{"formula": "2H-AlN", "case": "B_Al-B_Al, charge -1, spin 1/2, about C1 symmetry, nucleus: N with 1 B at 1.58 Å and 3 Al at 1.91 to 1.92 Å, 1.58 Å from the atom with the most spin", "xc": "HSE", "remark": "this charge is never the stable one", "¹⁴N principal hyperfine coupling constant (smallest in magnitude) [MHz]": 11.2, "¹⁴N principal hyperfine coupling constant (middle by magnitude) [MHz]": 11.4, "principal ¹⁴N hyperfine coupling constant of largest magnitude [MHz]": 17.4, "core contribution to A_iso(¹⁴N) [MHz]": -0.92}
{"formula": "hexagonal BN", "case": "point defect N_B, at the measured lattice, charge -1, spin 1/2, about Cs symmetry, nucleus: N with 1 N at 1.42 Å and 2 B at 1.43 to 1.47 Å, 1.42 Å from the atom with the most spin, mean of 2 alike", "xc": "HSE", "remark": "a lower, rearranged state exists", "¹⁴N principal hyperfine coupling constant (smallest in magnitude) [MHz]": -2.49, "¹⁴N principal hyperfine coupling constant (middle by magnitude) [MHz]": -5.46, "principal ¹⁴N hyperfine coupling constant of largest magnitude [MHz]": -6.28, "core contribution to A_iso(¹⁴N) [MHz]": -0.09}